We ran r2SCAN + Boltzmann transport with a constant mean free path on CaPt5 (space group P6/mmm) (r2SCAN structure) (remark: not checked against measurements) and found that its transverse orbital magnetoresistance Δρ/ρ (averaged over three axes, with field times mean free path at 100 T nm) is 2.5 %, its transverse orbital magnetoresistance Δρ/ρ (averaged over three axes, with field times mean free path at 1000 T nm) is 51 %, its longitudinal orbital magnetoresistance Δρ/ρ (averaged over three axes, with field times mean free path at 100 T nm) is 0.92 % and its longitudinal orbital magnetoresistance Δρ/ρ (averaged over three axes, with field times mean free path at 1000 T nm) is 13 %.
When LiPtGa₂ (space group Fm3̄m) (r2SCAN structure) is calculated with LAK + Boltzmann transport with a constant mean free path (remark: not checked against measurements), the transverse orbital magnetoresistance Δρ/ρ (averaged over three axes, with field times mean free path at 100 T nm) is 0.97 %, the transverse orbital magnetoresistance Δρ/ρ (averaged over three axes, with field times mean free path at 1000 T nm) is 25 %, the longitudinal orbital magnetoresistance Δρ/ρ (averaged over three axes, with field times mean free path at 100 T nm) is 0.73 % and the longitudinal orbital magnetoresistance Δρ/ρ (averaged over three axes, with field times mean free path at 1000 T nm) is 19 %.
When LiSnS₂ (space group R3̄m) (r2SCAN structure) is calculated with HSE06 + Boltzmann transport with a constant mean free path (remark: not checked against measurements; the lattice has imaginary phonons at 295 K in one or more functionals), the transverse orbital magnetoresistance Δρ/ρ (averaged over three axes, with field times mean free path at 100 T nm) is 0.25 %, the transverse orbital magnetoresistance Δρ/ρ (averaged over three axes, with field times mean free path at 1000 T nm) is 17 %, the longitudinal orbital magnetoresistance Δρ/ρ (averaged over three axes, with field times mean free path at 100 T nm) is 0.20 % and the longitudinal orbital magnetoresistance Δρ/ρ (averaged over three axes, with field times mean free path at 1000 T nm) is 13 %.
When Ca₃Ir₄Si₄ (space group I4̄3m) (r2SCAN structure) is calculated with HSE06 + Boltzmann transport with a constant mean free path (remark: not checked against measurements), the transverse orbital magnetoresistance Δρ/ρ (averaged over three axes, with field times mean free path at 100 T nm) is 2.2 %, the transverse orbital magnetoresistance Δρ/ρ (averaged over three axes, with field times mean free path at 1000 T nm) is 63 %, the longitudinal orbital magnetoresistance Δρ/ρ (averaged over three axes, with field times mean free path at 100 T nm) is 1.5 % and the longitudinal orbital magnetoresistance Δρ/ρ (averaged over three axes, with field times mean free path at 1000 T nm) is 28 %.
We ran HSE06 + Boltzmann transport with a constant mean free path on BaPd₂Bi₂ (space group P2₁/m) (r2SCAN structure, axes b < a < c) (remark: not checked against measurements; without dispersion, so weakly bound layers or chains may lie too far apart) and found that its transverse orbital magnetoresistance Δρ/ρ (averaged over three axes, with field times mean free path at 100 T nm) is 3.3 %, its transverse orbital magnetoresistance Δρ/ρ (averaged over three axes, with field times mean free path at 1000 T nm) is 66 %, its longitudinal orbital magnetoresistance Δρ/ρ (averaged over three axes, with field times mean free path at 100 T nm) is 1.7 % and its longitudinal orbital magnetoresistance Δρ/ρ (averaged over three axes, with field times mean free path at 1000 T nm) is 24 %.
We ran PBEsol + Boltzmann transport with a constant mean free path on BaTl₄ (space group C2/m) (r2SCAN structure, axes b < c < a) (remark: not checked against measurements) and found that its transverse orbital magnetoresistance Δρ/ρ (averaged over three axes, with field times mean free path at 100 T nm) is 5.4 %, its transverse orbital magnetoresistance Δρ/ρ (averaged over three axes, with field times mean free path at 1000 T nm) is 120 %, its longitudinal orbital magnetoresistance Δρ/ρ (averaged over three axes, with field times mean free path at 100 T nm) is 2.9 % and its longitudinal orbital magnetoresistance Δρ/ρ (averaged over three axes, with field times mean free path at 1000 T nm) is 43 %.
When LaNi₂Si (space group R3̄m) (r2SCAN structure) is calculated with r2SCAN + Boltzmann transport with a constant mean free path (remark: not checked against measurements), the transverse orbital magnetoresistance Δρ/ρ (averaged over three axes, with field times mean free path at 100 T nm) is 1.0 %, the transverse orbital magnetoresistance Δρ/ρ (averaged over three axes, with field times mean free path at 1000 T nm) is 24 %, the longitudinal orbital magnetoresistance Δρ/ρ (averaged over three axes, with field times mean free path at 100 T nm) is 0.52 % and the longitudinal orbital magnetoresistance Δρ/ρ (averaged over three axes, with field times mean free path at 1000 T nm) is 14 %.
We ran r2SCAN with spin–orbit coupling + Boltzmann transport with a constant mean free path on LaPdTl (space group P-62m) (r2SCAN structure) (remark: not checked against measurements) and found that its transverse orbital magnetoresistance Δρ/ρ (averaged over three axes, with field times mean free path at 100 T nm) is 2.7 %, its transverse orbital magnetoresistance Δρ/ρ (averaged over three axes, with field times mean free path at 1000 T nm) is 60 %, its longitudinal orbital magnetoresistance Δρ/ρ (averaged over three axes, with field times mean free path at 100 T nm) is 1.2 % and its longitudinal orbital magnetoresistance Δρ/ρ (averaged over three axes, with field times mean free path at 1000 T nm) is 21 %.
When LiGe (space group I4₁/amd) (r2SCAN structure) is calculated with r2SCAN with spin–orbit coupling + Boltzmann transport with a constant mean free path (remark: not checked against measurements), the transverse orbital magnetoresistance Δρ/ρ (averaged over three axes, with field times mean free path at 100 T nm) is 3.1 %, the transverse orbital magnetoresistance Δρ/ρ (averaged over three axes, with field times mean free path at 1000 T nm) is 78 %, the longitudinal orbital magnetoresistance Δρ/ρ (averaged over three axes, with field times mean free path at 100 T nm) is 1.6 % and the longitudinal orbital magnetoresistance Δρ/ρ (averaged over three axes, with field times mean free path at 1000 T nm) is 30 %.
We ran HSE06 + Boltzmann transport with a constant mean free path on Ca₃Rh₈B₆ (space group Fmmm) (r2SCAN structure, axes a < b < c) (remark: not checked against measurements) and found that its transverse orbital magnetoresistance Δρ/ρ (averaged over three axes, with field times mean free path at 100 T nm) is 2.0 %, its transverse orbital magnetoresistance Δρ/ρ (averaged over three axes, with field times mean free path at 1000 T nm) is 59 %, its longitudinal orbital magnetoresistance Δρ/ρ (averaged over three axes, with field times mean free path at 100 T nm) is 0.35 % and its longitudinal orbital magnetoresistance Δρ/ρ (averaged over three axes, with field times mean free path at 1000 T nm) is 6.9 %.
We ran HSE06 + Boltzmann transport with a constant mean free path on Hf₃AlN (space group Cmcm) (r2SCAN structure, axes a < c < b) (remark: not checked against measurements) and found that its transverse orbital magnetoresistance Δρ/ρ (averaged over three axes, with field times mean free path at 100 T nm) is 1.7 %, its transverse orbital magnetoresistance Δρ/ρ (averaged over three axes, with field times mean free path at 1000 T nm) is 52 %, its longitudinal orbital magnetoresistance Δρ/ρ (averaged over three axes, with field times mean free path at 100 T nm) is 0.69 % and its longitudinal orbital magnetoresistance Δρ/ρ (averaged over three axes, with field times mean free path at 1000 T nm) is 18 %.
We ran HSE06 + Boltzmann transport with a constant mean free path on InMo₆Se₈ Chevrel phase (r2SCAN structure) (remark: not checked against measurements) and found that its transverse orbital magnetoresistance Δρ/ρ (averaged over three axes, with field times mean free path at 100 T nm) is 1.7 %, its transverse orbital magnetoresistance Δρ/ρ (averaged over three axes, with field times mean free path at 1000 T nm) is 46 %, its longitudinal orbital magnetoresistance Δρ/ρ (averaged over three axes, with field times mean free path at 100 T nm) is 1.1 % and its longitudinal orbital magnetoresistance Δρ/ρ (averaged over three axes, with field times mean free path at 1000 T nm) is 26 %.
We ran HSE06 + Boltzmann transport with a constant mean free path on CaHgSn (space group P6₃mc) (r2SCAN structure) (remark: not checked against measurements) and found that its transverse orbital magnetoresistance Δρ/ρ (averaged over three axes, with field times mean free path at 100 T nm) is 5.5 %, its transverse orbital magnetoresistance Δρ/ρ (averaged over three axes, with field times mean free path at 1000 T nm) is 170 %, its longitudinal orbital magnetoresistance Δρ/ρ (averaged over three axes, with field times mean free path at 100 T nm) is 1.8 % and its longitudinal orbital magnetoresistance Δρ/ρ (averaged over three axes, with field times mean free path at 1000 T nm) is 15 %.
We ran HSE06 + Boltzmann transport with a constant mean free path on SrAu2Ga2 (space group P4/nmm) (r2SCAN structure) (remark: not checked against measurements) and found that its transverse orbital magnetoresistance Δρ/ρ (averaged over three axes, with field times mean free path at 100 T nm) is 2.7 %, its transverse orbital magnetoresistance Δρ/ρ (averaged over three axes, with field times mean free path at 1000 T nm) is 75 %, its longitudinal orbital magnetoresistance Δρ/ρ (averaged over three axes, with field times mean free path at 100 T nm) is 1.2 % and its longitudinal orbital magnetoresistance Δρ/ρ (averaged over three axes, with field times mean free path at 1000 T nm) is 16 %.
We ran r2SCAN + Boltzmann transport with a constant mean free path on body-centered cubic Na (r2SCAN structure) (remark: not checked against measurements) and found that its transverse orbital magnetoresistance Δρ/ρ (averaged over three axes, with field times mean free path at 100 T nm) is 0.00 %, its transverse orbital magnetoresistance Δρ/ρ (averaged over three axes, with field times mean free path at 1000 T nm) is 0.00 %, its longitudinal orbital magnetoresistance Δρ/ρ (averaged over three axes, with field times mean free path at 100 T nm) is 0.00 % and its longitudinal orbital magnetoresistance Δρ/ρ (averaged over three axes, with field times mean free path at 1000 T nm) is 0.00 %.
When La₂Te₅ (space group Cmcm) (r2SCAN structure, axes a < c < b) is calculated with LAK + Boltzmann transport with a constant mean free path (remark: not checked against measurements; without dispersion, so weakly bound layers or chains may lie too far apart), the transverse orbital magnetoresistance Δρ/ρ (averaged over three axes, with field times mean free path at 100 T nm) is 3.4 %, the transverse orbital magnetoresistance Δρ/ρ (averaged over three axes, with field times mean free path at 1000 T nm) is 200 %, the longitudinal orbital magnetoresistance Δρ/ρ (averaged over three axes, with field times mean free path at 100 T nm) is 4.2 % and the longitudinal orbital magnetoresistance Δρ/ρ (averaged over three axes, with field times mean free path at 1000 T nm) is 21 %.